According to r2SCAN, the V(La)⁰ defect in Ge2 La1 Ru2 (space group I4/mmm) (La-rich conditions) has a defect formation enthalpy ΔHf of 4.9 eV. At the r2SCAN level, the V(Sc)⁰ defect in S1 Sc4 (space group R-3m) (6c position, (x, y, z) = (0, 0, 0.38), scandium-rich environment) shows a defect formation enthalpy ΔHf of 2.1 eV. According to r2SCAN+U, a neutral Co vacancy in Ba3CoNb2O9 (space group P-3m1) (Co-rich) has a defect formation enthalpy ΔHf of 4.5 eV. According to r2SCAN, the V(Se)⁰ defect in ordered MgSe0.2S0.8 (space group I4/mmm) (Se-rich conditions) has a defect formation enthalpy ΔHf of 4.2 eV. At the r2SCAN level, the V(Cu)⁰ defect in Cu1 Mg4 Y1 (space group Cmmm) (Cu-rich conditions) shows a defect formation enthalpy ΔHf of 0.9 eV. According to r2SCAN, the V(Cu)⁰ defect in Cu1 F2 O3 W1 (space group P21/m) (Cu-rich conditions) has a defect formation enthalpy ΔHf of 5.2 eV. At the r2SCAN level, the V(Si)⁰ defect in Zn2SiO4-II (Si-rich conditions) shows a defect formation enthalpy ΔHf of 13.9 eV. According to r2SCAN, the V(O)⁰ defect in Ba3 O5 Si1 (space group I4/mcm) (lattice site 16l, (x, y, z) = (0.13, 0.63, 0.34), oxygen-rich environment) has a defect formation enthalpy ΔHf of 6.2 eV. According to r2SCAN, the V(Sr)⁰ defect in F1 N1 Sr2 (space group Fd-3m) (Sr-rich conditions) has a defect formation enthalpy ΔHf of 4.0 eV. At the r2SCAN level, the V(As)⁰ defect in As2 Fe2 Sr1 (space group I4/mmm) (As-rich conditions) shows a defect formation enthalpy ΔHf of 3.3 eV. At the r2SCAN level, the V(O)⁰ defect in double perovskite Ba2LuTaO6 (O-rich conditions) shows a defect formation enthalpy ΔHf of 6.9 eV. At the r2SCAN level, the V(Sr)⁰ defect in N1 O3 Sr2 Ta1 (space group Cmcm) (Sr-rich conditions) shows a defect formation enthalpy ΔHf of 6.5 eV.